First-principles data

Calculations on a sheet of ScInSnF6 (space group P3) (1 layer) with r2SCAN+rVV10 (remark: doubtful) yield a valence band maximum below the vacuum level of 7.40 eV. Calculations on a (11-20)-oriented NaLi2LaP2 surface (space group P-3m1) (4.3 Å slab) with optB88-vdW yield a valence band maximum below the vacuum level of 3.64 eV. Calculations on the (001) surface of SrTeO4 (space group Pbcn) (7.6 Å film) with r2SCAN yield a valence band maximum below the vacuum level of 6.83 eV. Calculations on a (0 1 0)-oriented Bi2Te2Se surface (space group P21/m) (10.8 Å slab) with LDA (remark: doubtful: the cell's symmetry or starting geometry may have kept it from a lower structure) yield a valence band maximum below the vacuum level of 5.22 eV.